First-principles data

DFT-r2SCAN predicts that tetragonal K$_{2}$SnCl$_{6}$ has an electron effective mass of 0.63 m0.